Calculated properties

formula	symmetry	system	theory	result
Cu16Cd7ZnO32	I-4, #82	-	r2SCAN+U	net spin moment 0.00 μB/atom
K3GaSe3	P21/c	-	r2SCAN	net spin moment 0.00 μB/atom
BaCa6O(PO4)4	R-3m, #166	-	HSE06	calculated band gap Eg 6.07 eV
SrCaHf2O6	Imm2, #44	-	a fit to the RPA's screening (on r2SCAN's bands)	inverse screening length μ 1.45 Å⁻¹
TiTa2B2	P4/mbm, #127	(201) surface plane	r2SCAN	Ead of O using r²SCAN -2.866 eV
Pb2MgO5	Cmcm	Ni on Pb's site	r2SCAN, against HSE06's band edges	donor ionisation energy (EC − ED) 0.52 eV; deepest defect transition level, from the nearer of the VBM and CBM 0.57 eV
VFe2Be	Fm-3m, #225	-	r2SCAN	calculated density 6.98 g/cm^3; formation energy with respect to competing phases 135 meV atom⁻¹; cohesive energy Ec 4.49 eV per atom; total density of states (TDOS) at EF 0.71 per eV per atom
Hf3Ti2Al3	P63/mcm, #193	-	r2SCAN	bulk modulus B0 120 GPa
SmPd5As	P4/mmm, #123	-	r2SCAN	rigidity modulus 43 GPa; Young's modulus 117 GPa
Hf4N	Cmce	-	r2SCAN	rigidity modulus 85 GPa; Young's modulus 211 GPa
Mg3In2Se6	R3, #146	-	r2SCAN+rVV10	calculated density 4.24 g/cm^3; formation energy with respect to competing phases 34 meV atom⁻¹; cohesive energy Ec 3.52 eV per atom
MgBe2Se3	Cmc21, #36	-	r2SCAN	clamped-ion permittivity ε∞ computed with the r2SCAN functional 5.16
yttrium aluminium monoclinic (Y4Al2O9)	-	-	r2SCAN	rigidity modulus 70 GPa; Young's modulus 181 GPa
KTiTaO5	Pnma	-	r2SCAN	rigidity modulus 41 GPa; Young's modulus 105 GPa
ThSi2	I41/amd	(105) surface	r2SCAN	surface energy γ 0.94 J/m²
Tl2CdSnS4	I-42m, #121	-	r2SCAN+rVV10	cell volume per atom 25.4 Å³ per atom